Simulation summary

r2SCAN with HSE06 band edges predicts that interstitial H in MgSnN2 [I-42d] (in the growth that favours it most) has a charge-state +1 formation energy (EF at the VB maximum) of -0.74 eV and a charge-state 0 formation energy (EF at the VB maximum) of 1.41 eV.